monoclinic AlZnPd3Ca [P2/m], constrained to the CaNi3ZnAl lattice
functional: r²SCAN
calculated band gap: 0.0 eV